## amorphous InGaZnO4 of low density (5.24 g/cm³), O atom (bonded to 1 In, 1 Ga and 1 Zn; 3.54 Å from the defect) at an O vacancy holding one H (charge -1; as H on metal; the missing O was bonded to 2 Ga and 1 Zn; nearest metals Ga at 2.0 Å, Ga at 2.2 Å, In at 2.6 Å, Zn at 2.6 Å and Ga at 3.3 Å)
LAK on r²SCAN geometries results
remark: such values missed their lab check; a learned potential made the glass; it may ionize in a larger cell; metals trap two of the electrons, and in HSE06 such forms are almost never as stable as charge +1
C_Q(¹⁷O): 5.86 MHz